Simulation summary

Crystal, Space group, System, Method, Remark, Result
MgS2(11-20), R-3m, 3.9 Å thick film, rVV10, -, calculated band-gap energy 1.69 eV
ZrHfN2(0 0 1), I41/amd, 4.6 Å thick film, PBE, -, mean distance to the closest neighbouring atom 2.219 Å; slab thickness d between the centres of the outermost atoms 2.381 Å; separation of the closest pair of atoms 2.180 Å
TiHf3N4, Pm-3m, "neutral N vacancy defect (VN) (next to 4 Hf and 2 Ti), 32-atom simulation cell, with respect to the elemental phases", PBEsol, doubtful: it includes the strain energy of another functional's geometry, E_f 3.53 eV
InBPSb(11-20), P3m1, 3.9 Å thick film, WC, -, valence band maximum below the vacuum level 5.06 eV
AlAgRhRu, F-43m, "neutral Ru vacancy defect (VRu), 32 atoms/cell", PBE, -, N(E) within ~0.4 eV of E_F 1.043 states/eV per atom
Mn2BaSb2(1 0 1), I4/mmm, 4.2 Å thick film, LDA, not the ground state, magnetic moment per atom 1.34 μ_B/atom
Al5AuW2, P4/mmm, "neutral Au vacancy defect (VAu), 32 atoms/cell", PBE, -, N(E) within ~0.4 eV of E_F 0.308 states/eV per atom
Hg2Zn3S5, R3m, "(11-20) surface, 3.9 Å film", HSEsol, -, E_vac − E_CBM 3.52 eV